Within r²SCAN with semicore states, an O atom (bonded to 1 In and 2 Ga at 1.82 to 2.11 Å) (the higher in coupling of 2 such) in In-Ga-O in the amorphous phase (In:Ga at. ratio 1:5) (quenched sample no. 6, free of defects) (remark: such values missed their lab check; a learned potential made the glass) is found to have a ¹⁷O QCC (C_Q) of 5.13 MHz.
Within LAK on r²SCAN geometries, an O atom (bonded to 2 Ga and 1 Zn; 3.42 Å from the defect) at interstitial H (charge +1; as a hydroxyl; nearest metals Zn at 2.3 Å, Zn at 2.4 Å, Zn at 2.8 Å, Zn at 2.9 Å and In at 2.9 Å) in a-In–Ga–Zn–O with cation ratio In:Ga:Zn = 1:3:6 (remark: such values missed their lab check; a learned potential made the glass) is found to have a ¹⁷O QCC (C_Q) of 5.37 MHz.
An O atom (bonded to 3 In and 1 Ga; 3.20 Å from the defect) at an O vacancy (charge 0; the missing O was bonded to 2 In and 1 Ga; nearest metals In at 1.9 Å, In at 2.1 Å, Ga at 2.2 Å, In at 3.6 Å and In at 3.6 Å) in amorphous In-Ga oxide (In:Ga = 2:1) was studied in r²SCAN (remark: such values missed their lab check; a learned potential made the glass; it may ionize in a larger cell), where its ¹⁷O QCC (C_Q) equals 2.07 MHz and its EFG tensor asymmetry equals 0.43.
An O atom (bonded to 3 Ga at 1.83 to 1.90 Å) in Ga-Zn-O in the amorphous phase (Ga:Zn at. ratio 5:1) (quenched sample no. 4, free of defects) was studied in LAK on r²SCAN geometries (remark: such values missed their lab check; a learned potential made the glass), where its ¹⁷O QCC (C_Q) equals 5.09 MHz.
Within LAK on r²SCAN geometries, an O atom (bonded to 2 In and 1 Ga at 1.79 to 2.17 Å) (the higher in coupling of 2 such) in In-Ga-O in the amorphous phase (In:Ga at. ratio 1:2) (quenched sample no. 3, free of defects) (remark: such values missed their lab check; a learned potential made the glass) is found to have a ¹⁷O QCC (C_Q) of 5.24 MHz.
Within HSE06 on r²SCAN geometries, an O atom (bonded to 3 In; 2.76 Å from the defect) at an O vacancy with one H 2.6 Å away (charge -1; as H on metal; the missing O was bonded to 3 In; the metals nearest to the vacant site are In at 1.6 Å, In at 2.2 Å, In at 2.5 Å, In at 2.8 Å and Ga at 3.0 Å) in In-Ga-O in the amorphous phase (In:Ga at. ratio 3:1) (remark: such values missed their lab check; a learned potential made the glass; it may ionize in a larger cell; metals trap two of the electrons, and in HSE06 such forms are almost never as stable as charge +1) is found to have a ¹⁷O QCC (C_Q) of 5.60 MHz.
An O atom (bonded to 2 Ga and 1 Zn; 3.64 Å from the defect) at interstitial H (charge -1; as a hydroxyl; nearest metals Ga at 2.5 Å, In at 2.7 Å, In at 3.0 Å, Ga at 3.1 Å and Zn at 3.1 Å) in a-In–Ga–Zn–O with cation ratio In:Ga:Zn = 1:2:1 was studied in HSE06 on r²SCAN geometries (remark: such values missed their lab check; a learned potential made the glass; it may ionize in a larger cell; metals trap two of the electrons, and in HSE06 such forms are almost never as stable as charge +1), where its ¹⁷O QCC (C_Q) equals 5.31 MHz.
Within HSE06 on r²SCAN geometries, an O atom (bonded to 3 In and 1 Zn; 3.53 Å from the defect) at interstitial H (charge -1; as H on metal; nearest metals Zn at 1.6 Å, In at 1.9 Å, Ga at 2.8 Å, In at 2.9 Å and Ga at 3.0 Å) in a-In–Ga–Zn–O with cation ratio In:Ga:Zn = 4:1:1 (remark: such values missed their lab check; a learned potential made the glass; usually not the lowest form at this charge; includes a lasting rearrangement of the glass) is found to have a ¹⁷O QCC (C_Q) of -2.16 MHz.
Within r²SCAN with semicore states, an O atom (bonded to 3 In and 1 Zn at 1.98 to 2.24 Å) in a-In–Ga–Zn–O with cation ratio In:Ga:Zn = 2:1:2 (quenched sample no. 6, free of defects) (remark: such values missed their lab check; a learned potential made the glass) is found to have a ¹⁷O QCC (C_Q) of 1.37 MHz.
Within r²SCAN, an O atom (bonded to 2 Ga and 2 Zn; 3.15 Å from the defect) at interstitial H (charge +1; as a hydroxyl; nearest metals Zn at 2.4 Å, Ga at 2.5 Å, Ga at 2.8 Å, Ga at 2.8 Å and Ga at 2.9 Å) in Ga-Zn-O in the amorphous phase (Ga:Zn at. ratio 2:1) (remark: such values missed their lab check; a learned potential made the glass; includes a lasting rearrangement of the glass; the sign means little, as η is near 1) is found to have a ¹⁷O QCC (C_Q) of 4.00 MHz and an EFG tensor asymmetry of 0.91.
Within HSE06 on r²SCAN geometries, an O atom (neighbours Ga at 1.87 Å (which has 4 O), Ga at 1.88 Å (2 O), Zn at 1.93 Å (4 O); 2.73 Å from the defect) at an O vacancy holding one H (charge -1; as H on metal; the missing O was bonded to 2 Ga and 2 Zn; nearest metals Ga at 1.1 Å, Ga at 1.7 Å, Zn at 2.3 Å, Zn at 2.4 Å and Zn at 3.5 Å) in Ga-Zn-O in the amorphous phase (Ga:Zn at. ratio 1:1) (remark: such values missed their lab check; a learned potential made the glass; metals trap two of the electrons) is found to have a ¹⁷O QCC (C_Q) of 6.01 MHz and an EFG tensor asymmetry of 0.58.
An O atom (bonded to 4 In; 3.12 Å from the defect) at an O vacancy (charge 0; the missing O was bonded to 3 In and 1 Zn; nearest metals In at 1.2 Å, In at 2.2 Å, In at 2.4 Å, Zn at 2.6 Å and In at 3.6 Å) in In-Zn-O in the amorphous phase (In:Zn at. ratio 2:1) was studied in LAK on r²SCAN geometries (remark: such values missed their lab check; a learned potential made the glass; it may ionize in a larger cell), where its ¹⁷O QCC (C_Q) equals 2.43 MHz.
Within r²SCAN, an O atom (bonded to 1 In and 2 Ga; 3.44 Å from the defect) at an O vacancy with one H 2.7 Å away (charge -1; as H on metal; the missing O was bonded to 1 Ga and 2 Zn; the metals nearest to the vacant site are Ga at 1.4 Å, Zn at 1.8 Å, Ga at 2.9 Å, Zn at 3.4 Å and Ga at 3.7 Å) in low-density amorphous structure of InGaZnO4 at 5.53 grams per cubic centimetre (remark: such values missed their lab check; a learned potential made the glass; metals trap two of the electrons, and in HSE06 such forms are almost never as stable as charge +1) is found to have a ¹⁷O QCC (C_Q) of 5.38 MHz and an EFG tensor asymmetry of 0.13.
Within HSE06 on r²SCAN geometries, an O atom (bonded to 1 In and 2 Ga; 2.56 Å from the defect) at an O vacancy holding one H (charge +1; as H on metal; the missing O was bonded to 2 In and 1 Ga; nearest metals Ga at 1.9 Å, In at 1.9 Å, In at 2.5 Å, Ga at 2.9 Å and Zn at 3.0 Å) in amorphous In-Ga-Zn oxide (In:Ga:Zn = 2:3:1) (remark: such values missed their lab check; a learned potential made the glass) is found to have a ¹⁷O QCC (C_Q) of 6.41 MHz.
Within r²SCAN, an O atom (bonded to 4 Zn; 3.58 Å from the defect) at interstitial H (charge +1; as a hydroxyl; nearest metals Zn at 2.4 Å, Zn at 2.4 Å, Zn at 2.5 Å, Zn at 2.5 Å and In at 3.0 Å) in amorphous In-Zn oxide (In:Zn = 1:3) (remark: such values missed their lab check; a learned potential made the glass; includes a lasting rearrangement of the glass) is found to have a ¹⁷O QCC (C_Q) of -1.49 MHz and an EFG tensor asymmetry of 0.47.
An O atom (bonded to 2 In and 2 Zn; 3.17 Å from the defect) at an O vacancy holding one H (charge -1; as H on metal; the missing O was bonded to 2 In and 2 Zn; nearest metals Zn at 2.0 Å, In at 2.0 Å, Zn at 2.2 Å, In at 2.4 Å and Zn at 3.1 Å) in a-In–Ga–Zn–O with cation ratio In:Ga:Zn = 5:1:6 was studied in LAK on r²SCAN geometries (remark: such values missed their lab check; a learned potential made the glass; it may ionize in a larger cell; metals trap two of the electrons, and in HSE06 such forms are almost never as stable as charge +1), where its ¹⁷O QCC (C_Q) equals -2.10 MHz.
Within LAK on r²SCAN geometries, an O atom (bonded to 2 In and 1 Zn at 1.95 to 2.09 Å) in In-Zn-O in the amorphous phase (In:Zn at. ratio 5:1) (quenched sample no. 5, free of defects) (remark: such values missed their lab check; a learned potential made the glass) is found to have a ¹⁷O QCC (C_Q) of 4.24 MHz.
Within LAK on r²SCAN geometries, an O atom (bonded to 2 In and 2 Zn; 2.93 Å from the defect) at interstitial H (charge +1; as a hydroxyl; nearest metals Zn at 2.3 Å, Zn at 2.3 Å, Zn at 2.6 Å, In at 2.6 Å and In at 2.8 Å) in In-Zn-O in the amorphous phase (In:Zn at. ratio 1:1) (remark: such values missed their lab check; a learned potential made the glass) is found to have a ¹⁷O QCC (C_Q) of 2.53 MHz.
Within r²SCAN, an O atom (bonded to 3 In and 1 Zn; 3.00 Å from the defect) at an O vacancy (charge +2; the missing O was bonded to 3 In and 1 Zn; nearest metals In at 2.2 Å, In at 2.4 Å, Zn at 2.7 Å, In at 2.7 Å and Zn at 2.9 Å) in amorphous In-Ga-Zn oxide (In:Ga:Zn = 3:1:1) (remark: such values missed their lab check; a learned potential made the glass) is found to have a ¹⁷O QCC (C_Q) of 2.88 MHz and an EFG tensor asymmetry of 0.25.
Within HSE06 on r²SCAN geometries, an O atom (bonded to 1 In and 2 Ga; 3.20 Å from the defect) at an O vacancy (charge +2; the missing O was bonded to 2 In and 1 Ga; nearest metals In at 2.3 Å, In at 2.4 Å, Ga at 3.3 Å, In at 3.4 Å and In at 3.6 Å) in amorphous In-Ga oxide (In:Ga = 1:1) (remark: such values missed their lab check; a learned potential made the glass) is found to have a ¹⁷O QCC (C_Q) of 4.68 MHz.
An O atom (bonded to 2 In, 1 Ga and 1 Zn; 3.77 Å from the defect) at an O vacancy holding two H (charge +2; as one H on metal and a hydroxyl; the missing O was bonded to 2 In and 1 Ga; nearest metals In at 2.0 Å, In at 2.1 Å, Ga at 2.8 Å, Ga at 3.0 Å and Ga at 3.4 Å) in a-In–Ga–Zn–O with cation ratio In:Ga:Zn = 3:2:1 was studied in LAK on r²SCAN geometries (remark: such values missed their lab check; a learned potential made the glass), where its ¹⁷O QCC (C_Q) equals -2.34 MHz.
An O atom (bonded to 3 In; 3.34 Å from the defect) at an O vacancy holding two H (charge 0; as two H on metals; the missing O was bonded to 2 In and 2 Zn; nearest metals In at 2.1 Å, Zn at 2.2 Å, Zn at 2.4 Å, In at 2.8 Å and Zn at 3.0 Å) in In-Zn-O in the amorphous phase (In:Zn at. ratio 1:2) was studied in LAK on r²SCAN geometries (remark: such values missed their lab check; a learned potential made the glass; includes a lasting rearrangement of the glass), where its ¹⁷O QCC (C_Q) equals 4.81 MHz.
Within LAK on r²SCAN geometries, an O atom (bonded to 2 Ga and 1 Zn at 1.84 to 1.98 Å) in Ga-Zn-O in the amorphous phase (Ga:Zn at. ratio 1:2) (quenched sample no. 5, free of defects) (remark: such values missed their lab check; a learned potential made the glass) is found to have a ¹⁷O QCC (C_Q) of 4.77 MHz.
Within LAK on r²SCAN geometries, an O atom (bonded to 1 In and 2 Ga; 3.22 Å from the defect) at interstitial H (charge -1; as H on metal; nearest metals Ga at 1.7 Å, Ga at 1.8 Å, Ga at 2.6 Å, Zn at 2.7 Å and In at 3.1 Å) in a-In–Ga–Zn–O with cation ratio In:Ga:Zn = 1:4:1 (remark: such values missed their lab check; a learned potential made the glass; usually not the lowest form at this charge) is found to have a ¹⁷O QCC (C_Q) of 5.36 MHz.